Computed values

A Si atom (bonded to 1 O at 1.64 Å and 3 Si at 2.40 to 2.58 Å; 1.3 Å from the defect's centre; 0.6 Å into the Si from the interface) at an O vacancy (charge 0; 0.3 Å into the Si from the interface) in a stack of Si(001)–SiO2 interface was studied in HSE06 (remark: one small model of the interface), where its intrinsic-atomic-orbital (IAO) charge of Si (ground state) equals 0.57 e.